Within RPBE//rev-vdW-DF2, HCl* dissociation to Cl* + H* over the Si-terminated C54-TiSi2(111) slab is found to have an activation barrier from the adsorbed reactant of 0.22 eV and an energy of the transition state relative to the gas-phase reactant of 0.24 eV.
An In atom (neighbours O at 2.05, 2.08, 2.20 and 2.29 Å; nearest metal In at 3.23 Å; 1.92 Å from the defect) with the most spin in its sphere at an O vacancy (charge +1; the missing O was bonded to 2 In and 1 Ga; nearest metals In at 1.9 Å, In at 2.1 Å, Ga at 2.3 Å, In at 3.3 Å and In at 3.7 Å) in amorphous indium gallium zinc oxide with an atomic ratio of In:Ga:Zn = 3:1:2 was studied in HSE06 on r2SCAN geometries (remark: not checked against measurements; a learned potential made the glass; it may ionize in a larger cell; this method's Ga and In couplings were 30 to 70% too small in two measured radicals; the isotropic part lacks core polarization; this form is never the stable one in HSE06), where its isotropic ¹¹⁵In hyperfine coupling equals 1761 MHz, its principal ¹¹⁵In hyperfine value (smallest in size) equals 1692 MHz, its principal ¹¹⁵In hyperfine value (middle in size) equals 1695 MHz and its principal ¹¹⁵In hyperfine value (largest in size) equals 1898 MHz.
Within RPBE, a 4-atom Cu cluster on bare W-terminated WC(0001) (not reacted with the substrate) (remark: the same calculation in r2SCAN+rVV10 missed its lab check) is found to have an energy of the heaped or upright form less the flat-lying form of 0.69 eV.
one Cd atom on free-standing monolayer 1H-TaS2 with one Ta vacancy (where it lands) was studied in rev-vdW-DF2, where its Bader charge of Cd equals 0.70 e, its Hirshfeld moment of Cd equals 0.00 μB, its net spin moment equals 0 μB, its shortest Cd-S distance equals 2.67 Å and its shortest Cd-Ta distance equals 3.29 Å.
Within HSE06 ΔSCF on r2SCAN geometries, Ge on Si's site next to interstitial O in α-quartz SiO2 (space group P3221) (charge 0, atom: O with 1 O at 1.48 Å and 1 Si at 1.66 Å, part of the defect) (remark: such values missed their lab check) is found to have a core-level O 1s binding-energy shift (relative to the perfect crystal) of 1.00 eV.
A Ga atom (bonded to 4 O; 3.78 Å from the defect) at an O vacancy holding one H (charge -1; as H on metal; the missing O was bonded to 1 In, 2 Ga and 1 Zn; nearest metals Zn at 1.6 Å, In at 2.0 Å, Ga at 2.3 Å, In at 3.2 Å and Ga at 3.4 Å) in underdense amorphous InGaZnO4 of density 5.24 g/cm³ was studied in HSE06 on r2SCAN geometries (remark: such values missed their lab check; a learned potential made the glass; it may ionize in a larger cell; metals trap two of the electrons, and in HSE06 such forms are almost never as stable as charge +1), where its quadrupole coupling C_Q of ⁷¹Ga equals 14.2 MHz.
the Σ = 59 (553) symmetric tilt grain boundary about the [1-10] axis in fcc Ir was studied in RPBE (remark: the same calculation in r2SCAN missed its lab check), where its grain boundary energy equals 1.407 J/m².
An ordered alloy with Si on 1 of 8 N sites in gallium nitride (space group P63mc, no. 186) (wurtzite, charge-neutral Ga8N7Si supercell, space group P3m1, uniaxial tension along [0001], other stress components relaxed) was studied in DFT-r2SCAN, where its true tensile stress (at 10% tensile strain) equals 21.5 GPa, its true tensile stress (at 10.3% tensile strain) equals 21.1 GPa and its true tensile stress (at 12.5% tensile strain) equals 17.4 GPa.
Cl atom loss from gas-phase IrHCl3⁻ to give IrHCl2⁻ was studied in ωB97M-V//ωB97X-D3(BJ) (remark: not checked against measurements), where its dissociation energy at 0 K equals 2.92 eV.
Within r2SCAN on HSE06 geometries, v(Si) in beta-silicon nitride (charge -3, spin 1/2, about Cs symmetry, nucleus: N with 2 Si at 1.62 Å, 3.04 Å from the atom with the most spin, mean of 2 alike) (remark: in a test radical the isotropic part was over 25% off the all-electron value) is found to have an isotropic ¹⁴N hyperfine coupling a of 5.91 MHz and an axial ¹⁴N hyperfine coupling b (A∥ = a + 2b) of 1.51 MHz.
An O atom (bonded to H and C) of intact adsorbed acetic acid on unpassivated germanium (100) in the p(2×2) tilted-dimer structure (adsorbed at an areal density of 0.78/nm²) was studied in PBEsol ΔSCF on r2SCAN+rVV10 geometries (remark: not checked against measurements; less sure, as electrons probably drifted into a level that the hole pulls down), where its core-level O 1s binding-energy shift (relative to O bonded to H and C in gaseous AcOH) equals -1.33 eV.
A C atom (in C14H17Ru; bonded to H, 2 C and Ru; one of 7 alike) of the adsorbed product of the step Ru(EtCp)2 → C14H17Ru* + H* (Ru(EtCp)2 dissociates at a C-H bond of an ethyl's CH3) on Ru(0001), with a quarter layer of O in hcp hollows (2×2) (coverage 0.99 per nm²) was studied in r2SCAN+rVV10 (remark: the product may have lower forms), where its bond length C-H equals 1.08 Å, its shortest bond length C-C equals 1.42 Å, its longest bond length C-C equals 1.45 Å, its bond length C-Ru equals 2.16 Å and its height above the adsorbate-free surface's top heavy atom equals 1.9 Å.
surface-bound MoCl3 on (001)-oriented, Mo/N-terminated beta-phase Mo2N was studied in rev-vdW-DF2 (remark: this method missed its lab check; some starts fell apart, so it may be short-lived), where its adsorption energy (negative if bound) equals -5.31 eV and its formation energy (against Mo(s), HCl(g) and H2(g)) equals -4.22 eV.
Within DFT-r2SCAN, an O atom (bonded to 2 In and 2 Zn at 1.92 to 2.36 Å) in In-Zn-O in the amorphous phase (In:Zn at. ratio 1:1) (quenched sample no. 1, free of defects) (remark: such values missed their lab check; a learned potential made the glass) is found to have a quadrupole coupling C_Q of ¹⁷O of 2.74 MHz and a field-gradient asymmetry η of 0.89.
Within RPBE//rev-vdW-DF2, Si/Ti-terminated Ti5Si3(0001) with adsorbed HCl (remark: the same calculation in rev-vdW-DF2 missed its lab check; the program warned about an electronic state) is found to have an adsorption energy (negative if bound) of -0.08 eV.
single Fe atom on S-deficient freestanding monolayer 1T-SnS2, one S atom removed from the top surface (landing site for approach from below) was studied in r2SCAN+rVV10, where its Bader charge of Fe equals 0.93 e, its Hirshfeld moment of Fe equals 3.28 μB, its net spin moment equals 4 μB, its shortest Fe-S distance equals 2.17 Å and its shortest Fe-Sn distance equals 2.72 Å.